Computed values

r2SCAN+rVV10//rev-vdW-DF2 run on elementary step CH3N* + * → CH2N* + H* on NbSi2(10-12) with Si termination (remark: the same calculation in rev-vdW-DF2 missed its lab check; the surface itself rearranges) finished: forward activation barrier from the adsorbed reactant = 0.98 eV
r2SCAN+rVV10 run on t-BaTiO3, 180° domain wall, (110) wall plane, under -3% biaxial strain in the plane normal to the polar axis (remark: not checked against measurements) finished: domain wall formation energy per unit area = 40.3 mJ/m², areal energy barrier for rigid domain-wall motion by one step = 112.8 mJ/m², lattice depinning field of the domain wall moving as a whole, 0 K = 8.6 MV/cm, change in polarization across the domain wall = 107.1 μC cm⁻², expansion normal to the domain wall = 1 pm, largest Bloch-like polar displacement in the wall = 0.000 Å
RPBE run on single Rh atom adsorbed on a pseudomorphic Ru single layer on Rh(111) (remark: the same calculation in r2SCAN+rVV10 missed its lab check on metal adatoms; the added element's arrangement is assumed) finished: Eb of the adatom relative to the free atom (negative = bound) = -4.601 eV
PBE0-D3(BJ)//ωB97X-D3(BJ) run on gas-phase dissociation iBu → Me2C=CH2 + H, parent molecule: isobutyl radical (remark: not checked against measurements) finished: bond cleavage energy at 0 K = 1.34 eV
LAK + Boltzmann transport with a constant mean free path run on Pd5TlSe (space group P4/mmm, #123), r2SCAN-relaxed structure (remark: not checked against measurements) finished: relative resistivity change in a transverse magnetic field (orbital effect, averaged over three axes, B times mean free path of 100 T nm) = 1.4 %, relative resistivity change in a transverse magnetic field (orbital effect, averaged over three axes, B times mean free path of 1000 T nm) = 41 %, longitudinal orbital magnetoresistance Δρ/ρ at Bℓ = 100 T nm, averaged over three axes = 0.65 %, longitudinal orbital magnetoresistance Δρ/ρ at Bℓ = 1000 T nm, averaged over three axes = 16 %
r2SCAN ΔSCF on r2SCAN+rVV10 geometries run on amorphous SiO2 with 4.1 OH per nm², surface Si atom (bonded to 3 O, and to Si of the adsorbate; 3.4 Å below the adsorbate-free surface's top heavy atom) beside reacted SiH2 (inserted into a surface Si-O bond), coverage 0.69 per nm² (remark: its lab check passed, but had no case like this; one small patch, and a learned potential made the glass; the surface is metastable, as it has a lower form; other products may be lower) finished: Si 2p3/2 XPS binding energy referred to the vacuum level of the surface before adsorption and calibrated to a single measured peak = 108.03 eV, Si 2p3/2 BE shift from the substrate signal = -0.83 eV, initial-state Si 2p3/2 chemical shift referenced to the substrate signal = -0.45 eV, final-state term of ΔEB(Si 2p3/2) relative to the substrate peak = -0.38 eV
r2SCAN+rVV10//rev-vdW-DF2 run on AlCl overlayer on Pt(111), supercell area of 1.29 nm² (remark: not checked against measurements; may be far too high, as forms that rebuild the surface were set aside) finished: average binding energy per adsorbate at 9.3 per nm², with negative meaning bound = -4.23 eV
r²SCAN run on Ga-doped Ge (Fd-3m, 2.0×10²⁰ cm⁻³, 0.463 at.% substitutional Ga), periodic array of neutral dopants, at the undoped r2SCAN lattice, conduction band edge taken at L (remark: the same calculation in HSE06 missed its lab check) finished: relative change in the optical effective mass due to spin-orbit coupling for the undoped host at the same hole density in the rigid-band approximation = 19 %
r²SCAN run on interstitial O in amorphous InGaZnO4 (cooling rate of 3 × 10¹² K/s), charge -2, as an oxide ion, with O bonded to Ga at 2.00 Å, Ga at 2.01 Å, In at 2.13 Å, In at 2.28 Å (remark: a learned potential made the glass) finished: highest harmonic vibrational frequency of the defect atoms (host fixed) = 568 1/cm, Bader partial charge on that oxygen = -1.32 e
harmonic transition-state theory on RPBE//rev-vdW-DF2 run on ligand-dissociation step Ru(cyclo[CCH2CH2CHCHCH2CH2CH])(CO)3* ⟶ Ru(CO)3* + cyclo[CCH2CH2CHCHCH2CH2CH]* at the Ru(0001) surface (remark: a ligand is bound by another atom than usual; the saddle is mainly another motion than the bond's breaking) finished: log10 of the rate constant of the forward reaction in s⁻¹ at 200 °C = 11.9, log10 of the rate constant of the forward reaction in s⁻¹ at 300 °C = 12.0, log10 of the rate constant of the forward reaction in s⁻¹ at 400 °C = 12.0
transition-state theory on RPBE//r2SCAN+rVV10 run on otherwise H-terminated GaN(0001), reaction CH3* + H* → CH4(g) (recombinative desorption) at two neighbouring top atoms (Sc-CH3 and Ga-H), three out of four top-layer atoms carry H, 1.05 nm² simulation cell (remark: r2SCAN+rVV10 missed its lab check on barriers) finished: log10 k (k in s⁻¹) at 700 °C = 6.9, log10 k (k in s⁻¹) at 900 °C = 7.9, log10 k (k in s⁻¹) at 1100 °C = 8.6
r2SCAN ΔSCF on r2SCAN+rVV10 geometries run on a-Al2O3 (7.2 OH/nm²), surface O atom (bonded to 2 Al, and to O of the adsorbate; 3.3 Å below the adsorbate-free surface's top heavy atom) beside adsorbed atomic O, surface concentration Γ = 0.90 nm⁻² (remark: one small patch, and a learned potential made the glass; the surface is metastable, as it has a lower form; at best metastable, as a reacted form is lower; a bond of the surface opens) finished: initial-state O 1s chemical shift referenced to the substrate signal = 2.05 eV
HISS + one-dimensional multiphonon theory with HSE06 coupling run on monoclinic HfO2 (space group P21/c), interstitial B, net spin 1 μB at charge 0 and 0 μB at charge -1 (remark: one charge is never the lowest (negative U); one vibration describes it poorly; near or past the s-wave limit, so it only shows fast capture; such values missed their lab check badly, and real capture can be far faster) finished: direct non-radiative multiphonon capture cross-section for electrons at 300 K, defect initially in charge state 0 = 1.9e-13 cm²
PBEsol ΔSCF on r2SCAN+rVV10 geometries run on bare cubic TaN(100), distorted, C atom (bonded to 3 H and Al) of intact adsorbed AlMe3, coverage 0.65 per nm² (remark: its lab check passed, but had no case like this; the thin slab distorts; the surface is metastable, as it has a lower form; the slab is probably too thin, so it may be 0.4 eV off) finished: binding energy of the C 1s photoemission line (zero at the Fermi level, calibrated using one measured line) = 284.19 eV
scalar-relativistic r2SCAN run on two-atom system of uncharged N and Te in free space, lowest electronic state found, interaction energy divided by the bare nuclear Coulomb repulsion (remark: not checked against measurements) finished: screening function at r = 1.6 Å = -0.000368, screening function at r = 1.8 Å = -0.000957
PBEsol run on Ce-doped tetragonal Hf0.5Zr0.5O2 (P42/nmc) with 12.5% of the cation sites substituted, coherent with the (111) plane of the polar phase at -2% biaxial strain, in its own most stable orientation, one SQS supercell (Hf14Zr14Ce4O64) (remark: not checked against measurements; the tetragonal cell is distorted, and is tetragonal only on average) finished: shortest lattice parameter of the pseudocubic cell = 5.113 Å, intermediate-length cell edge in the pseudocubic setting = 5.122 Å, longest edge of the pseudocubic cell = 5.240 Å